We ran PET-MAD-S 1.6 (machine-learned potential) on Pd8SnPb3 (Pm) and found that its shear modulus (Hill average) is 19.99 GPa, its Young's modulus (Hill average) is 56.46 GPa, its highest zone-centre vibration of the computed cell is 174.2 cm⁻¹, its energy of mixing from Pd2Sn and Pd2Pb in the Pnma structure is 4.339 meV/atom, its Poisson's ratio (Hill average) is 0.412 and its longitudinal speed of sound in a polycrystal is 3.282 km/s. When a neutral Ag vacancy (site 4 of 4) in Ag7In3 (P-1) (30-atom cell) is calculated with HISS, the density of states within about 0.4 eV of the Fermi level is 0.248 states/eV per atom. We ran r2SCAN+rVV10 on IrCoCu2Al6 (P3m1) and found that its density of states within about 0.4 eV of the Fermi level is 0.262 states/eV per atom. We ran r2SCAN on a two-dimensional crystal of HfTeSe4 (C2/m) (1L) and found that its hole mass (harmonic mean over directions) is 0.277 m_e. When a (100) slab of CaSc2Zn9 (C2/m) (film 8.5 angstroms in thickness) is calculated with SG4, the work function is 3.80 eV. When the neutral V_Ca defect in Ca2AgGa6Sn (P-4m2) (periodic cell with 30 atoms) is calculated with HSE06, the density of states within about 0.4 eV of the Fermi level is 0.225 states/eV per atom. We ran MACE-MPA-0 (machine-learned potential) on Ti2RuNi2Al5 (P4/mmm) and found that its volume is 14.1 Å³/atom. When a two-dimensional crystal of VPdTe4 (Cm) (2-layer-thick film) is calculated with r2SCAN+D3(BJ), the magnetic moment is 0.18 μB/atom. We ran PET-OMat-S (machine-learned potential) on TiNbWAl (P4mm) and found that its lowest optical phonon at the zone centre (negative if imaginary) is 157.4 cm⁻¹. We ran PBEsol on a (001) slab of CsAgTeS3 (P2_1/c) (film 4.1 angstroms in thickness) and found that its electron affinity is 3.62 eV. When a (110) slab of TiVC (I4_1md) (film 8.5 angstroms in thickness) is calculated with HSE06, the density of states within about 0.2 eV of the Fermi level is 0.326 states/eV per atom. When the Tl_Sn defect (site 2 of 3) in ordered Sn0.5Ge0.5Te (C2) (1/9 substitution) is calculated with PBEsol (remark: doubtful), the substitution energy is -0.04 eV. We ran r2SCAN+rVV10+SOC on a (010) slab of CaYCuTe3 (P2_1/m) (film 6.3 angstroms in thickness) and found that its theoretical smallest direct gap is 0.501 eV. When the Cr_Rh defect in B2 RhIn (1/16 substitution) is calculated with TPSS, the density of states within about 0.4 eV of the Fermi level is 0.495 states/eV per atom, the spin polarisation near the Fermi level is 1.93 %, the net spin moment of the cell is 2.39 μB and the largest spin moment on one atom is 3.300 μB. When the neutral V_Cd defect (site 4 of 5) in Cd5ZnS4Se2 (Cm) (24-atom supercell, elemental reference states) is calculated with r2SCAN, the formation energy is 4.26 eV. When the Pd_Ti defect in HfGa2-type TiAl2 (1/8 substitution) is calculated with BEEF-vdW, the density of states within about 0.4 eV of the Fermi level is 0.482 states/eV per atom. When a (001) slab of BaIrP (Cmce) (film 7.7 angstroms in thickness) is calculated with PBEsol, the ionization potential is 3.98 eV. We ran HSE06 on the (010) surface of TiTaPtAl3 (Amm2) (11.6 Å film) (remark: doubtful: it includes the strain energy of another functional's geometry) and found that its surface energy is 2.03 J/m2. When the Ga_Zn defect in Sc2TiZnN (P2/m) (1/6 substitution) is calculated with r2SCAN, the substitution energy is -0.88 eV. We ran r2SCAN+D3(BJ) on the Bi_Se defect in Zr3Se2Te4 (P-3m1) (1/8 substitution) and found that its substitution energy is 2.63 eV. We ran r2SCAN on a neutral Sn-on-Sc antisite (site 2 of 2) in Sc2ZnSnN4 (Pm) (32-atom cell) and found that its theoretical widest gap near the Fermi level is 1.041 eV and its theoretical gap between filled and empty levels is 0.000 eV. When Ga2Al2NP3 (Pm) is calculated with HLE16, the theoretical widest gap near the Fermi level is 1.275 eV and the theoretical gap between filled and empty levels is 1.275 eV. When the Hf_Ta defect in TaCuGa2 (P4/mmm) (1/8 substitution) is calculated with r2SCAN+SOC, the density of states within about 0.4 eV of the Fermi level is 0.214 states/eV per atom. We ran r2SCAN+SOC on the neutral V_S defect (next to 1 Al, 2 Cd and 1 Cu) in CuCdAlS3 (Cm) (36-atom supercell, elemental reference states) (remark: doubtful: it includes the strain energy of another functional's geometry) and found that its formation energy is 2.92 eV. We ran r2SCAN on the (100) surface of Pb4SnSSe4 (C2/m) (12.3 Å film) and found that its surface energy is 0.35 J/m2. When a (10-10) slab of Zr3Rh2PdAl3 (P-62m) (film 12.3 angstroms in thickness) is calculated with r2SCAN, the mean distance to the nearest neighbour is 2.633 Å, the distance between the film's outermost nuclei is 10.78 Å and the shortest distance between two atoms is 2.539 Å. When Hg2SnGeP4 (I-4) is calculated with MACE-MPA-0+D3(BJ) (machine-learned potential), the elastic constant C44 is 27.15 GPa, the highest zone-centre vibration of the computed cell is 340.0 cm⁻¹, the Poisson's ratio (Hill average) is 0.368, the longitudinal speed of sound in a polycrystal is 4.109 km/s, the transverse speed of sound in a polycrystal is 1.879 km/s and the elastic Debye temperature is 219.9 K. We ran HSE06 on the Sr_La defect (site 1 of 2) in LaAlGe (P6_3/mmc) (1/12 substitution) and found that its substitution energy is 0.89 eV. We ran HSE06 on the neutral H_i defect in Sn3Si5C2Ge6 (P1) (periodic cell with 32 atoms) and found that its theoretical gap between filled and empty levels is 0.000 eV. We ran r2SCAN on the (100) surface of Tc2P3 (C2/m) (10.2 Å film) and found that its density of states within about 0.2 eV of the Fermi level is 0.505 states/eV per atom. When the (001) surface of CaMn4Ge6 (I-42m) (13.1 Å film) is calculated with PBEsol+DMFT, the largest lasting moment of a d shell in the paramagnet is 2.221 μB and the largest instantaneous moment of a d shell is 2.778 μB. When the Sr_Rb defect in vacancy-ordered double perovskite Rb2PtCl6 (1/8 substitution) is calculated with r2SCAN+D3(BJ) (remark: doubtful: it includes the strain energy of another functional's geometry), the substitution energy is -1.88 eV.